Calculated properties

With scattering in proportion to the density of states in r2SCAN with spin-orbit coupling, we obtain for rock-salt LaP in Fm-3m (temperature: 300) an undoped Seebeck coefficient at room temperature (scattering rate proportional to the DOS) of -138 uV/K.